Calculated properties

| crystal | space group | case | method | remark | result |
|---|---|---|---|---|---|
| Cd3HgS3Se | Pm | - | vdW-DF3-opt2 | - | mean atomic volume 26.5 Å^3/atom |
| NiPTe | P3m1 | - | LDA | - | E$_{form}$ -0.20 eV per atom |
| AgMnO$_{2}$ | C2/m | under biaxial strain of -1% in the (100) plane | PBEsol | not the ground state | mean atomic volume 12.1 Å^3/atom |
| CoPtGe$_{2}$Si$_{2}$ | R$\bar{3}$m | constrained to the CoNiGe$_{2}$Si$_{2}$ lattice | HSE06 | - | DOS within ~0.2 eV of E$_{F}$ 0.139 states/eV per atom |
| KCuCl$_{2}$ | I$\bar{4}$2d | under biaxial strain of +0.75% in the (001) plane | PBEsol | without LO-TO splitting | highest optical phonon frequency at Γ 270 cm^-1 |
| Rb$_{2}$CdO$_{2}$ | I4/mmm | - | PET-OMat-S (machine-learned potential) | - | Voigt–Reuss–Hill shear modulus 11.50 GPa; Hill-averaged Young's modulus 29.66 GPa; C11 32.83 GPa; C12 11.04 GPa; C13 18.07 GPa; C33 67.95 GPa |
| Ga$_{2}$AlBP$_{4}$ | Amm2 | [010] axis strained uniaxially by -4.5% | r2SCAN+D4 | without LO-TO splitting | highest optical phonon frequency at Γ 660 cm^-1 |
| Pt$_{3}$Rh | P$\bar{6}$m2 | constrained to the Pt$_{3}$Au lattice | PBEsol+DMFT | - | largest long-lived d-shell local moment in the paramagnetic state 0.342 μB; maximum short-time (τ = 0) d-shell moment 1.358 μB; mass enhancement m*/m 1.151 |
| MgCd2HgTe4 | Amm2 | - | MGGAC | - | calculated E$_{g}$ (direct) 1.623 eV |
| Ba$_{3}$SiSeS$_{3}$O | R3m | - | r²SCAN | doubtful: two programs disagree under PBEsol | directional harmonic mean hole mass ⟨1/m$_{h}$*⟩⁻¹ 1.019 m₀ |
| W$_{3}$Mo$_{3}$Al$_{2}$ | P$\bar{4}$m2 | - | EAM (force field) | doubtful: it relaxed to a cell whose proportions differ from the given one's by over 8% | mean atomic volume 16.2 Å^3/atom |
| VCo$_{2}$Zn | Fm$\bar{3}$m | - | PBEsol | without LO-TO splitting | highest optical phonon frequency at Γ 263 cm^-1 |
| SnGe$_{7}$Si$_{4}$ | P1 | under biaxial strain of -1.6% in the (001) plane | PBEsol | - | lowest zone-centre optic mode frequency (negative when imaginary) 59.78 cm^-1 |
| ScGaAl$_{2}$N$_{4}$ | Cmmm | [100] axis strained uniaxially by +0.75% | HSE06 | - | calculated energy band gap 3.46 eV |
| TaCu$_{5}$ | Cmmm | - | WC | - | DOS within ~0.2 eV of E$_{F}$ 0.607 states/eV per atom |
| KLi$_{2}$As | Pmmn | - | rVV10 | - | mean atomic volume 23.4 Å^3/atom |
| SnGe$_{3}$Si$_{6}$ | I$\bar{4}$m2 | [110] axis strained uniaxially by -3% | PBEsol | - | mean atomic volume 21.8 Å^3/atom |
| Ba4SbAs | P4/mmm | on the lattice of Sr4SbAs | OFR2 | - | DOS within ~0.2 eV of E$_{F}$ 0.618 states/eV per atom |
| Hf$_{2}$VN$_{3}$ | Immm | - | r²SCAN | doubtful: two programs disagree under PBEsol | mass per unit volume 11.28 g/cc |
| SrGa$_{2}$O$_{4}$ (strontium gallate) | P2$_{1}$ | - | PBEsol | - | electron effective mass m* 0.35 m₀ |
| YSbO3 | R3m | at 1.5 GPa | r2SCAN+D3(BJ)-ATM+SOC | - | mean atomic volume 17.1 Å^3/atom |
| CaAl$_{3}$Au$_{4}$ | P4/mmm | constrained to the CaMg$_{3}$Au$_{4}$ lattice | r²SCAN | - | DOS within ~0.2 eV of E$_{F}$ 0.329 states/eV per atom |
| TaPdGe | P-6m2 | - | PET-OMat-S (machine-learned potential) | - | bulk modulus 181 GPa |
| RuTeF | P3m1 | - | r2SCAN+rVV10 | - | mass per unit volume 7.431 g/cc; mean distance to the closest neighbouring atom 2.422 Å; a-axis lattice constant 3.460 Å; cell length c 5.337 Å; average Te-site bond length (3 nearest neighbors) 2.545 Å |